Formula  Space group  Functional  Result
rhombohedral SrGe2As2  R-3m  vdW-DF3-opt2  ΔEf -0.46 eV/atom
BaAg6As2  P4/mmm  r2SCAN  electrical resistivity at 300 K 37.0 uOhm cm